First-principles data

r2SCAN+SOC run on intermetallic Ta₃Au₂ [I4/mmm, No. 139], (001) face, slab thickness = 22.8 Å finished: surface formation energy = 1.88 J/m^2
AM05 run on intermetallic BaMg₂Bi₂ [I4/mmm, No. 139], (101) face, slab thickness = 13.2 Å (remark: doubtful: it includes the strain energy of another functional's geometry) finished: surface formation energy = 0.53 J/m^2
BLYP run on MgBeCd2Te4 [Cm], (010) surface, 11.0 Å film (remark: doubtful: it includes the strain energy of another functional's geometry) finished: surface formation energy = 0.09 J/m^2
DFT (PBEsol) run on CdSbP [C2, No. 5], (100) face, slab thickness = 8.8 Å finished: surface formation energy = 0.48 J/m^2